Calculated properties

hybrid DFT (HSE06) gives InScO2 (R-3m) a bulk modulus of 125 GPa.

hybrid DFT (HSE06) predicts that Hf2MgB6 (P6/mmm, No. 191) has a bulk modulus of 224 GPa.